Computed values

DFT (PBE) predicts that CoAg2Cu5 in P3m1 (-2.25% uniaxial strain along [1-100]) has a theoretical band gap of 0.0 eV.
PBEsol+D3(BJ) gives InAl$_2$BP$_4$ in P3m1 (remark: doubtful: the gap is so narrow that the bands may be crossed or inverted) a theoretical band gap of 0.1 eV.